With BEEF-vdW on rev-vdW-DF2 geometries, we obtain for an ordered monolayer of the phosphonic acid C4H11O3P (R-PO(OH)2 → RPO3H* + H*, R = butyl, H* on a surface anion) on adsorbate-free rutile-type SnO2(110) (remark: not checked against measurements; sensitive to the slab's thickness; a small difference, which magnifies errors; at one density or more, not every molecule is bonded to the surface; at one density or more, protons moved, so the layer isn't quite the equation's product; at one density or more, a proton has passed between the heads, so the equation gives their average form) a reaction energy per added molecule (on going from 3.11 to 4.66 per nm², negative if favourable) of -0.9 eV.
With optB88-vdW on rev-vdW-DF2 geometries, we obtain for an ordered monolayer of the amine C18H39N (R-NH2 → RNH2*, R = octadecyl) on bare AlN(10-10) (remark: not checked against measurements; a small difference, which magnifies errors; at one density or more, protons moved, so the layer isn't quite the equation's product) a reaction energy per added molecule (on going from 2.59 to 3.24 per nm², negative if favourable) of -4.5 eV and a reaction energy per added molecule (on going from 3.24 to 4.32 per nm², negative if favourable) of -4.6 eV.
With rev-vdW-DF2, we obtain for an ordered monolayer of the carboxylic acid C19H38O2 (R-COOH → RCOO* + ½ H2, R = octadecyl) on clean cobalt (0001) surface (remark: not checked against measurements; a small difference, which magnifies errors) a reaction energy per added molecule (on going from 3.81 to 4.76 per nm², negative if favourable) of -2.5 eV and a reaction energy per added molecule (on going from 4.76 to 5.44 per nm², negative if favourable) of -2.4 eV.
With r2SCAN+rVV10 on rev-vdW-DF2 geometries, we obtain for an ordered monolayer of the carboxylic acid C5H10O2 (R-COOH → RCOO* + H*, R = butyl, H* on a surface anion) on adsorbate-free α-Al2O3(1-102) (remark: not checked against measurements; a small difference, which magnifies errors) a reaction energy per added molecule (on going from 2.74 to 4.11 per nm², negative if favourable) of -3.5 eV.
Calculations on an ordered monolayer of the phosphonic acid C4H11O3P (R-PO(OH)2 → RPO3* + H2, R = butyl) on clean gold (111) surface with r2SCAN+rVV10 on rev-vdW-DF2 geometries (remark: not checked against measurements; without the herringbone reconstruction; a small difference, which magnifies errors) yield a reaction energy per added molecule (on going from 3.43 to 3.92 per nm², negative if favourable) of 1.6 eV and a reaction energy per added molecule (on going from 3.92 to 4.58 per nm², negative if favourable) of 1.4 eV.
With optB88-vdW on rev-vdW-DF2 geometries, we obtain for an ordered monolayer of the thiol C6HF5S (R-SH → RS* + H*, R = pentafluorophenyl, H* on a surface anion) on bare m-ZrO2(-111) surface (remark: not checked against measurements; a small difference, which magnifies errors) a reaction energy per added molecule (on going from 2.25 to 3.38 per nm², negative if favourable) of -1.0 eV.
With BEEF-vdW on rev-vdW-DF2 geometries, we obtain for an ordered monolayer of the phosphonic acid C10H6F17O3P (R-PO(OH)2 → RPO3H* + ½ H2, R = 1H,1H,2H,2H-perfluorodecyl) on clean iridium (111) surface (remark: not checked against measurements; a thicker slab probably binds a little more strongly; a small difference, which magnifies errors) a reaction energy per added molecule (on going from 2.24 to 2.62 per nm², negative if favourable) of -1.7 eV and a reaction energy per added molecule (on going from 2.62 to 3.14 per nm², negative if favourable) of -2.0 eV.
Calculations on an ordered monolayer of the alkyne C8H6 (Si-H* + R-C≡CH → Si-CH=CHR*, R = phenyl) on Si(110):H (1 H per topmost Si) with rev-vdW-DF2 (remark: not checked against measurements; a small difference, which magnifies errors) yield a reaction energy per added molecule (on going from 3.19 to 4.79 per nm², negative if favourable) of -2.5 eV.